orthorhombic MoHfGe [Pnma], (001) face, film thickness 12.4 Å by DFT (r2SCAN) => DOS within ~0.2 eV of EF 0.512 states/eV per atom
AlNiCoRu, (100)-oriented film, ≈7 Å thick, Al → Ir substitution at the outermost Al sites by hybrid DFT (HSE06) => DOS within ~0.2 eV of EF 0.317 states/eV per atom, spin polarization ratio near the Fermi energy -10.99 %, largest single-site spin moment (m_max) 2.208 Bohr magnetons
RhNi [I41/amd], (100) surface, 5.4 Å film by DFT (LDA) => DOS within ~0.2 eV of EF 2.014 states/eV per atom, spin polarization ratio near the Fermi energy 3.22 %, largest single-site spin moment (m_max) 0.399 Bohr magnetons
CaPtGe [Imm2], (100) surface, 10.8 Å film by DFT (PBEsol) => DOS within ~0.2 eV of EF 0.414 states/eV per atom
monoclinic InZn₃Ca₂ [Cm], (010) face, film thickness 4.5 Å by r2SCAN+D3(BJ)-ATM => DOS within ~0.2 eV of EF 0.674 states/eV per atom
tetragonal ZnCuMg₆ [I4/mmm], (100) face, film thickness 11.0 Å by HISS (remark: doubtful) => DOS within ~0.2 eV of EF 0.363 states/eV per atom
rhombohedral AgPtRu₂ [R3m] by BEEF-vdW => DOS within ~0.2 eV of EF 0.883 states/eV per atom, avg. Fermi velocity vF 4.730 10⁵ m/s
orthorhombic Ni₂Pt₃Co [Cmmm], (010) face, film thickness 11.4 Å by WC => DOS within ~0.2 eV of EF 1.304 states/eV per atom, spin polarization ratio near the Fermi energy -57.33 %, largest single-site spin moment (m_max) 2.046 Bohr magnetons
orthorhombic CoMo₅Ta₆ [Immm], (001) face, film thickness 20.2 Å by r2SCAN+rVV10 => DOS within ~0.2 eV of EF 0.667 states/eV per atom
tetragonal PdMg₂ [I4/mcm], (101) face, film thickness 10.5 Å by hybrid DFT (HSE06) => DOS within ~0.2 eV of EF 0.352 states/eV per atom
Cu₄Pd₄Mn, (110)-oriented film, thickness ≈ 11 Å, indices referred to the ordered cell, Zn substituted for the outermost Cu by DFT (PBEsol) => DOS within ~0.2 eV of EF 0.383 states/eV per atom, spin polarization ratio near the Fermi energy 6.59 %, largest single-site spin moment (m_max) 3.705 Bohr magnetons
tetragonal Ni₂ZrSi₂ [I4/mmm], (100) face, film thickness 9.3 Å by DFT (r2SCAN) => DOS within ~0.2 eV of EF 0.665 states/eV per atom